Computed values

compound; space group; method; V/N [A^3/atom]
ordered Ga0.25Al0.75As; P-43m; HSEsol; 22.5
vanadium nitride V3N2; R-3c; r²SCAN; 9.7